First-principles data

Li2MnNpS4 in P2/m / r²SCAN / Mn 3d orbital occupancy per atom: 5.3 / band center ε_3d − E_VBM of occupied Mn states: -2.86 eV / Np 6d orbital occupancy per atom: 2.4 / Np 5f orbital occupancy per atom: 3.9 / band center ε_5f − E_VBM of occupied Np states: -1.21 eV / S 3p orbital occupancy per atom: 4.8
monoclinic ordered Sr0.5Ca2.5P2 in C2/m, monoclinic / r2SCAN+rVV10 shifted to the HSE06 gap / static index of refraction (electronic only): 2.62 / ion-clamped dielectric constant: 6.87 / optical constant n at 589 nm: 3.06 / Δn(λ → ∞): 0.044 / Δn at 589 nm: 0.125 / threshold energy for direct absorption of 1 per micrometer: 1.88 eV
hexagonal MnScC2 in P63/mmc, hexagonal / r²SCAN / principal component of the electric field gradient at the scandium site: -0.28 ×10²¹ V/m² / EFG asymmetry parameter η at the Sc site: 0.65 / abs(CQ) for Sc: 1.48 MHz / position of the highest-frequency peak in the scandium NQR spectrum: 0.303 MHz / principal component of the electric field gradient at the manganese site: 0.81 ×10²¹ V/m² / EFG asymmetry parameter η at the Mn site: 0.45
monoclinic ordered LaGe0.5Si0.5 in C2/m, monoclinic / r²SCAN / mean La Bader volume: 25.3 Å^3 / mean Ge Bader volume: 28.2 Å^3 / mean Si Bader volume: 26.7 Å^3